DFT-r2SCAN run on La5ScAg6 (space group Immm) finished: computed band gap = 0.00 eV
DFT-HSE06 run on ZnGaAlSe4 (space group I-4) finished: computed band gap = 2.75 eV
DFT-HSE06 run on C24H31KN4O16 (space group P-1) finished: computed band gap = 3.25 eV
DFT-r2SCAN run on Ta2N (space group P-31m) finished: computed band gap = 0.00 eV; vs measured: Ta2N (phase not stated): band gap = 0 eV (metallic, no gap)
DFT-HSE06 run on SrMgSbBr (space group R-3m) finished: computed band gap = 2.06 eV
DFT-r2SCAN run on Zr5Sb3N (space group P6_3/mcm) finished: computed band gap = 0.00 eV
DFT-HSE06 run on C15H13N3OS2 (space group P-1) finished: computed band gap = 4.07 eV
r2SCAN+U run on MnSb4O12 (space group P1) finished: computed band gap = 1.92 eV
DFT-HSE06 run on La2ScRhPd2Sn3 (space group Amm2) finished: computed band gap = 0.00 eV
DFT-HSE06 run on C6H18N4O6 (space group P2_1/c) finished: computed band gap = 5.67 eV
DFT-r2SCAN run on Sc2Au2Zn (space group P4/mbm) finished: computed band gap = 0.00 eV
DFT-HSE06 run on NiCl3 (space group P312) finished: computed band gap = 1.77 eV